LAK on r2SCAN geometries gives an O atom (bonded to 1 In, 1 Ga and 2 Zn at 1.88 to 2.29 Å) in low-density a-InGaZnO4 (ρ = 5.24 g/cm³) (defect-free, melt-quenched sample 1) (remark: such values missed their lab check; a learned potential made the glass) a ¹⁷O NMR quadrupolar coupling parameter C_Q of 1.60 MHz.